Computed values

- amorphous As2Se3, reaction As-As + H2 → As-H + H-As of one molecule with one As-As bond, at one 2.54 Å bond picked for a low transition state, with the attacked As bonded to 2 Se and 1 As, and the leaving As to 2 Se and 1 As at angles of 84° and 99° to the bond, at the transition state: r²SCAN+rVV10 (remark: a learned potential made the glass; other bonds change too; the gap nearly closes, so one determinant may be unreliable) r(As_attacked···As_leaving) 4.38 Å, As–H attack distance (target atom to the attacking atom of the molecule) 2.97 Å, distance d(H–H) between the molecule's attacking atom and the atom being transferred 0.76 Å, distance d(As–H) between the leaving and transferred atoms 2.30 Å